At the DD-PBE0 on HSE06 geometries level, a Mn substitutional on Ga in ZnGaInO4 (No. 10) (Ga and Zn ordered in rows, charge +1, spin 3/2, about Cs symmetry, nucleus: In with 6 O at 2.13 to 2.26 Å, 3.62 Å from the atom with the most spin, mean of 2 alike) (remark: the sign means little, as η is near 1) shows a quadrupole coupling eQVzz/h of ¹¹⁵In of -164 MHz.
According to HSE06, an Y substitutional on In in bixbyite In2O3 (charge +1, spin 1/2, on the In site with 6 O at a mean 2.19 Å, about C2 symmetry, nucleus: In with 6 O at 2.12 to 2.23 Å, 4.96 Å from the atom with the most spin, mean of 2 alike) has a quadrupole coupling eQVzz/h of ¹¹⁵In of -129 MHz, a field-gradient asymmetry η of 0.53, a net spin on the atom (in its Voronoi cell) of 0.000 electrons, a net s spin on the atom (in its PAW sphere) of -0.001 electrons and a net d spin on the atom (in its PAW sphere) of 0.001 electrons.